First-principles data

At the AM05 level, stishovite (SiO2) (P42/mnm) (-3.6% uniaxial strain along [110], other dimensions held) shows an electron effective mass m* of 0.54 m_e. Measurements on SiO2 (amorphous) find an electron mass of 0.5 m_e (film, tunnelling effective mass, thermally grown thin oxide, Fowler-Nordheim tunnelling).